monoclinic NiAsS3 (C2/m)
functional: r2SCAN+rVV10
density: 3.95 g/cm³
energy above competing phases: 126 meV/atom
cohesive energy: 3.65 eV/atom

Ge3AsTe6 (P21/m)
functional: r2SCAN+D4
density: 6.02 g/cm³
energy above competing phases: 85 meV/atom
states at Fermi level: 0.30 per eV per atom

orthorhombic La2Ge5 (Cmmm)
functional: r2SCAN+rVV10
density: 6.51 g/cm³
energy above competing phases: 88 meV/atom
cohesive energy: 4.69 eV/atom
states at Fermi level: 0.30 per eV per atom

orthorhombic MgY2BaO5 (Immm)
functional: r2SCAN+rVV10
density: 5.68 g/cm³
energy above competing phases: 16 meV/atom
cohesive energy: 6.49 eV/atom

K4CrO4 (P-1)
functional: DFT (r2SCAN)
density: 2.74 g/cm³
energy above competing phases: -52 meV/atom
cohesive energy: 3.89 eV/atom

monoclinic CoTa2Si2 (C2/m)
functional: DFT (r2SCAN)
density: 11.38 g/cm³
energy above competing phases: 38 meV/atom
cohesive energy: 6.56 eV/atom
states at Fermi level: 0.28 per eV per atom

orthorhombic Al2Sr3N4 (Pnna)
functional: r2SCAN+rVV10
density: 4.44 g/cm³
energy above competing phases: -30 meV/atom
cohesive energy: 4.88 eV/atom
observed: Al2Sr3N4 (orthorhombic): density 4.38 g/cm³ (single crystal, calculated from lattice parameters)

orthorhombic ScAsTe (Pnma)
functional: rev-vdW-DF2
density: 6.17 g/cm³
energy above competing phases: -18 meV/atom

CrSn8Ge7F48 (Fmmm)
functional: DFT (PBEsol)
density: 3.47 g/cm³
energy above competing phases: 32 meV/atom

rhombohedral CrIn3O6 (R-3)
functional: DFT (r2SCAN)
density: 6.69 g/cm³
energy above competing phases: 17 meV/atom
cohesive energy: 4.75 eV/atom

Td-tantalum iridium tetratelluride
functional: optB88-vdW
density: 8.99 g/cm³
energy above competing phases: -34 meV/atom
states at Fermi level: 0.19 per eV per atom

orthorhombic Dy2OS2 (Pnma)
functional: DFT (r2SCAN)
density: 6.77 g/cm³
energy above competing phases: 12 meV/atom

rock salt niobium(IV) carbide
functional: DFT (r2SCAN)
density: 7.74 g/cm³
cohesive energy: 7.65 eV/atom
states at Fermi level: 0.35 per eV per atom
observed: density 7.82 g/cm³ (face-centred cubic), cohesive energy 8.17 eV per atom (cubic, atomization energy from thermochemical data at 298 K)

HoRh3B2 (P6/mmm)
functional: DFT (r2SCAN)
density: 10.56 g/cm³
energy above competing phases: -4 meV/atom
states at Fermi level: 0.35 per eV per atom

rhombohedral Y6TeO12 (R-3)
functional: r2SCAN+rVV10
density: 5.54 g/cm³
energy above competing phases: -47 meV/atom
cohesive energy: 6.77 eV/atom

orthorhombic ordered Ag2Sn0.75Ge0.25TeS2 (Fmm2), without spin polarization
functional: r2SCAN+rVV10
density: 5.43 g/cm³
cohesive energy: 3.33 eV/atom

tetragonal Cu3AsTe4 (I-42m)
functional: r2SCAN+rVV10
density: 6.17 g/cm³
energy above competing phases: 9 meV/atom
cohesive energy: 3.21 eV/atom
states at Fermi level: 0.28 per eV per atom

schafarzikite-type zinc antimonite
functional: DFT (r2SCAN)
density: 5.68 g/cm³
energy above competing phases: -9 meV/atom
cohesive energy: 4.01 eV/atom

orthorhombic GaLi3SiO5 (Pna21)
functional: DFT (r2SCAN)
density: 3.26 g/cm³
energy above competing phases: -8 meV/atom
cohesive energy: 5.18 eV/atom

orthorhombic InMgAgTe3 (C2221)
functional: r2SCAN+rVV10
density: 5.22 g/cm³
energy above competing phases: 8 meV/atom
cohesive energy: 3.08 eV/atom

cubic PtGe32Si31 (P-43m)
functional: DFT (r2SCAN)
density: 4.12 g/cm³
energy above competing phases: 46 meV/atom
cohesive energy: 4.26 eV/atom
states at Fermi level: 0.09 per eV per atom

tetragonal Cr2YSi2C (P4/mmm)
functional: DFT (r2SCAN)
density: 5.20 g/cm³
energy above competing phases: 21 meV/atom
cohesive energy: 5.13 eV/atom
states at Fermi level: 0.43 per eV per atom

tetragonal Au2Ba5O8 (I4/mmm), without spin polarization
functional: DFT (r2SCAN)
density: 7.62 g/cm³
cohesive energy: 4.75 eV/atom

rhombohedral GaSiSe (R-3m)
functional: r2SCAN+D4
density: 4.21 g/cm³
energy above competing phases: 3 meV/atom